formula & space group & case & functional & remark & result \\
\hline
Nb₄V₂Si₅ & Ibam, #72 & (211) surface plane & r²SCAN & - & specific surface energy 2.42 J/m² \\
thortveitite-type cadmium pyroarsenate & C2/m, #12 & - & HSE06 & without LO-TO splitting & maximum zone-center phonon frequency (no LO-TO splitting) 965 1/cm \\